{"compound": "Zr4AlSn intermetallic", "space_group": "I422, #97", "method": "HSE06", "remark": "doubtful: it includes the strain energy of another functional's geometry", "formation energy from the elements [eV atom⁻¹]": -0.5}